DFT results

BiSc3SbTe (P2/m, No. 10), superlattice, 1/1 stacking | DFT-PBEsol | electronic DOS in a window of about ±0.4 eV centered on the Fermi energy 0.436 states/eV per atom
NbIrSi (F-43m) | DFT-r2SCAN (remark: doubtful) | mh* (harmonic average over directions) 0.675 m_e
PbAt2, sheet | SCAN+rVV10 | ionisation energy 6.10 eV
RuFeV2Ta4 (P4/mmm, No. 123), superlattice, 2/2 stacking | PET-OMat-S (machine-learned potential) | enthalpy of formation -0.21 eV atom⁻¹
VMoMnGe (F-43m) | DFT-PBEsol (remark: not the ground state; doubtful) | magnetization M 0.24 μB per atom
Sn2CaSe3 (P-3m1, No. 164) | HLE17 | average electron effective mass 0.25 m_e
In2O3 (P-3m1) | SevenNet-l3i5 (machine-learned potential) | enthalpy of formation -1.42 eV atom⁻¹; vs experiment: In2O3 (Ia-3): formation enthalpy = -221.3 kcal/mol, or -1.919 eV/atom (298 K)
Rb2CuAuC4 (P4/mmm), 1 + 1 superlattice | DFT-PBEsol (remark: doubtful: two programs disagree under PBEsol) | refractive index n (λ = 589 nm) 2.849 | extinction coefficient k at 589 nm 0.470
MgGeSbAs (P-4, No. 81), superlattice, 2/2 stacking | DFT-PBEsol | average volume per atom 27.6 Å³ per atom
NiMoAs2 (P63/mmc) | PBEsol+DMFT | largest long-lived d-shell local moment in the paramagnetic state 0.083 μ_B | maximum instantaneous local moment of a d shell 1.761 μ_B | m*/m_band 1.164
AlRuFeP (Pmm2, No. 25), superlattice, 1/1 stacking | DFT-r2SCAN (remark: doubtful) | average volume per atom 13.3 Å³ per atom
In2CaSrBaSb4 (P21/m, No. 11), superlattice, 2/2 stacking | DFT-PBEsol | average volume per atom 31.7 Å³ per atom